Al2 N3 Sc1 in I-4m2 by DFT-PBEsol (remark: without LO-TO splitting) -> highest phonon wavenumber at q = 0 (without LO–TO splitting) 745 cm⁻¹
Cu in Fm-3m by rSCAN -> DOS within ~0.4 eV of EF 0.310 states/eV per atom
C1 N2 V1 Zr2 in P-3m1 by DFT (r2SCAN) (remark: doubtful) -> atomic volume 11.2 Å3/atom
Cd3 Mg1 Te4 in Cm by DFT-PBE -> heat of formation -0.56 eV per atom